Relaxed structures from a DFT study of the gas-phase protolysis Ni(CH2CHCH2)Cp + HN(CH3)2 → Ni(N(CH3)2)Cp + CH3CHCH2

They can include metastable forms and fragments. Learned potentials proposed many of the starting structures.

The products' complex (10 C, 17 H, 1 N and 1 Ni atoms, singlet), relaxed in ωB97X-D3(BJ):
29
pbc="F F F"
Ni 0.423 -0.192 -0.178
C -1.872 0.386 -2.004
H -2.438 0.138 -2.918
H -1.641 1.462 -2.041
C -0.615 -0.438 -1.952
H 0.131 -0.215 -2.724
C -0.486 -1.639 -1.275
H -1.312 -2.013 -0.667
H 0.298 -2.351 -1.548
C 2.47 -0.439 -0.804
H 2.79 -1.107 -1.605
C 2.124 0.947 -0.969
H 2.114 1.493 -1.912
C 1.734 1.443 0.284
H 1.38 2.448 0.507
C 1.849 0.36 1.234
H 1.612 0.429 2.295
C 2.384 -0.774 0.571
H 2.597 -1.745 1.018
C -1.073 -0.971 2.012
H -0.855 -1.992 1.657
H -2.064 -0.997 2.508
H -0.329 -0.731 2.804
N -1.096 -0.04 0.903
H -2.494 0.187 -1.121
C -1.342 1.304 1.382
H -0.608 1.668 2.138
H -1.339 2.019 0.543
H -2.341 1.359 1.86
